PBE0@PBE gives Mg3Bi2S2Cl8 [C2/m, no. 12] a calculated E_g^dir of 3.767 eV.
DFT (r2SCAN) predicts that Na3NbO8 [I-42m, no. 121] has a cell volume per atom of 12.2 Å3/atom.